{"compound": "Ba4P2S", "space_group": "I41/amd", "system": "Sb substituting for P, 1 in 8", "method": "r2SCAN+SOC", "remark": "doubtful: it includes the strain energy of another functional's geometry", "substitution energy [eV]": 0.26}
{"compound": "Bi2Se2Te", "space_group": "R3m", "system": "two-dimensional crystal, thickness 1 layer", "method": "r2SCAN+D4", "hole mass (harmonic mean over directions) [m_e]": 0.419}
{"compound": "Be2RbF5", "space_group": "C2", "system": "point defect H_i^{0}, 32-site supercell, all Δμ = 0 relative to the elemental phases", "method": "DFT-PBEsol", "defect formation energy [eV]": 2.47}
{"compound": "BaLi2SiSTe3", "space_group": "Cm", "method": "DFT-PBEsol", "hole mass (harmonic mean over directions) [m_e]": 0.561, "shear modulus (Hill average) [GPa]": 13.66, "Young's modulus (Hill average) [GPa]": 35.45, "highest zone-centre vibration of the computed cell [cm⁻¹]": 486.1, "Poisson's ratio (Hill average)": 0.298, "longitudinal speed of sound in a polycrystal [km/s]": 3.294}
{"compound": "SnGe3O8", "space_group": "P2/m", "system": "Se substituting for O (site 3 of 4), 1 in 32", "method": "DFT-PBEsol", "substitution energy [eV]": 5.61}
{"compound": "PdCuIn4", "space_group": "I422", "system": "(100) surface, 9.9 Å film", "method": "DFT-PBEsol", "work function [eV]": 3.83}
{"compound": "Cu3SrO4", "space_group": "Cmmm", "system": "point defect Sb_Cu (site 1 of 2), sublattice concentration 1/12", "method": "DFT-PBEsol", "remark": "doubtful", "substitution energy [eV]": -0.52}
{"compound": "NiPt2PdGe2", "space_group": "P3m1", "system": "(11-20) facet, thickness t = 8.0 Å", "method": "DFT-HSE06", "remark": "doubtful: it includes the strain energy of another functional's geometry", "surface energy [J/m2]": 1.56}
{"compound": "TiTa2C3", "space_group": "Pmmm", "system": "point defect V_C^{0} (site 1 of 4), cell size N_atoms = 48", "method": "vdW-DF3-opt1", "density of states within about 0.4 eV of the Fermi level [states/eV per atom]": 0.312}
{"compound": "Sn7Ge9", "space_group": "P3m1", "system": "point defect V_Ge^{0} (site 2 of 9), Ge-rich limit, 48-atom supercell", "method": "DFT-PBEsol", "remark": "doubtful", "defect formation energy [eV]": 1.08}
{"compound": "Zr6C3O2", "space_group": "C2/m", "method": "SCAN+rVV10", "remark": "doubtful: it includes the strain energy of another functional's geometry", "energy of formation [eV/atom]": -1.76}
{"compound": "Cu2K3RbAs2", "space_group": "Pm", "system": "point defect H_i^{0}, 32-site supercell, all Δμ = 0 relative to the elemental phases", "method": "r2SCAN+D4", "defect formation energy [eV]": 0.61}
{"compound": "B1 neptunium monotelluride", "system": "(110) facet, thickness t = 8.6 Å", "method": "MACE-MPA-0 (machine-learned potential)", "surface energy [J/m2]": 0.79}
{"compound": "Mg8CuAuO10", "space_group": "P4/m", "method": "DFT-r2SCAN", "volume [Å³/atom]": 9.7}
{"compound": "AlCu4", "system": "film, in (110) orientation,, t_film ≈ 12 Å, surface ∥ parent {210}_cubic, outermost Cu → Ir", "method": "HISS", "density of states within about 0.2 eV of the Fermi level [states/eV per atom]": 0.328}
{"compound": "La5PSe4", "space_group": "I4/mmm", "system": "point defect P_i^{0}, 30-site supercell, all Δμ = 0 relative to the elemental phases", "method": "PET-OMat-S (machine-learned potential)", "defect formation energy [eV]": 1.48}
{"compound": "InNb3", "space_group": "Pm-3n", "system": "point defect Zn_Nb, sublattice concentration 1/24", "method": "DFT-HSE06", "density of states within about 0.4 eV of the Fermi level [states/eV per atom]": 0.826}
{"compound": "WV2O6", "space_group": "P42/mnm", "system": "Au substituting for W, 1 in 4", "method": "DFT-PBEsol", "substitution energy [eV]": 5.20}
{"compound": "Al7Ag2LaCa2", "space_group": "R-3m", "method": "PET-OMAD-S (machine-learned potential)", "energy of formation [eV/atom]": -0.35}
{"compound": "paratellurite (tellurium(IV) oxide)", "system": "point defect Mo_Te, doped with 12.5% molybdenum", "method": "DFT-HSE06", "lattice constant a [Å]": 4.953, "lattice constant c [Å]": 7.210, "mean distance from the doped site to its 4 nearest neighbours [Å]": 1.974, "change in volume per atom [%]": -4.114}
{"compound": "Sn4SiGe3", "space_group": "P3m1", "method": "OFR2", "remark": "doubtful: it includes the strain energy of another functional's geometry", "energy of formation [eV/atom]": 0.05}
{"compound": "NaRbS", "space_group": "P4/nmm", "system": "point defect Pb_Na, sublattice concentration 1/8", "method": "LAK", "remark": "doubtful: it includes the strain energy of another functional's geometry", "substitution energy [eV]": 3.31}
{"compound": "In2B2PAs3", "space_group": "Cm", "system": "(010) surface, 5.6 Å film", "method": "DFT-PBEsol", "electron affinity [eV]": 4.93}
{"compound": "Pb3SSeTe", "space_group": "C2/m", "system": "(100) facet, thickness t = 6.5 Å", "method": "DFT-HSE06", "ionization energy [eV]": 4.55}
{"compound": "BiSbTe", "space_group": "Pnma", "system": "point defect Bi_Te^{0}, 24-site supercell, all Δμ = 0 relative to the elemental phases", "method": "DFT-HSE06", "remark": "doubtful: it includes the strain energy of another functional's geometry", "defect formation energy [eV]": 0.99}
{"compound": "CdPb4S3Se2", "space_group": "I4mm", "system": "(100) facet, thickness t = 8.4 Å", "method": "DFT-PBEsol", "ionization energy [eV]": 4.71}
{"compound": "Ga2Al4N3P3", "space_group": "P3m1", "system": "Sn substituting for P (next to 4 Ga), 1 in 12", "method": "DFT-HSE06", "calculated gap between filled and empty levels [eV]": 0.000}
{"compound": "Zn5MnHf6", "space_group": "Immm", "system": "point defect V_Zn^{0} (next to 8 Hf, 2 Mn and 4 Zn), 24-site supercell, all Δμ = 0 relative to the elemental phases", "method": "DFT-r2SCAN", "defect formation energy [eV]": 1.90}
{"compound": "Al2Ti6N", "space_group": "P-3m1", "system": "point defect Ge_Al, sublattice concentration 1/6", "method": "PET-MAD-S 1.6 (machine-learned potential)", "substitution energy [eV]": -0.54}
{"compound": "sodium chromate(VI)", "space_group": "I-42m", "system": "(100) facet, thickness t = 5.5 Å", "method": "WC", "remark": "doubtful: it includes the strain energy of another functional's geometry", "surface energy [J/m2]": 0.27}
{"compound": "Sc3AlO", "space_group": "Pm-3m", "system": "Ge substituting for Al, 1 in 8", "method": "DFT-PBEsol", "density of states within about 0.4 eV of the Fermi level [states/eV per atom]": 0.659}
{"compound": "TaHf2Ca3N6", "space_group": "C2/m", "method": "HSE03", "density of states within about 0.4 eV of the Fermi level [states/eV per atom]": 0.141}